LDA predicts that a (11-20)-oriented surface of GeC5 in P3m1, trigonal (thickness t = 5.5 Å) has an electron affinity of 5.0 eV.

WC gives a (010)-oriented surface of GeSi2N4 in P21/m, monoclinic (thickness t = 5.9 Å) an electron affinity of 4.4 eV.

HSEsol predicts that a sheet of W3SSe5 (remark: doubtful) has an electron affinity of 3.4 eV.

GGA-PBEsol predicts that a (100)-oriented surface of hafnium zirconate in Pmmn, orthorhombic (thickness t = 7.2 Å) has an electron affinity of 2.4 eV.

r²SCAN gives a (010)-oriented surface of GeSi5 in Imm2, orthorhombic (11.6 Å layer with hydrogen surface passivation) an electron affinity of 3.6 eV.

GGA-PBE predicts that a (010)-oriented surface of In4AlP3Sb2 in R3m, rhombohedral (thickness t = 4.3 Å) has an electron affinity of 3.4 eV.

LDA predicts that a (100)-oriented surface of HInO2 in Pmn21, orthorhombic (thickness t = 4.9 Å) has an electron affinity of 4.8 eV.

HSE06@PBE predicts that a (001)-oriented surface of lithium nitride hydride in I41/a, tetragonal (thickness t = 12.3 Å) has an electron affinity of 1.3 eV.

HSE gives a (11-20)-oriented surface of CuPt-ordered GaInAs2 in R3m, rhombohedral (thickness t = 4.2 Å) an electron affinity of 3.3 eV.

HSE06@PBE gives the (010) surface of InAlGa2P4 in Cm (5.9 Å film) an electron affinity of 4.2 eV.

HSE06@PBE predicts that a sheet of GaSe in P-6m2 (1 layer) has an electron affinity of 3.5 eV. As measured, GaSe (phase not stated) has an electron affinity of 3.35 eV.

LDA predicts that a (001)-oriented surface of orthorhombic plumbous fluoride (thickness t = 11.5 Å) has an electron affinity of 2.3 eV.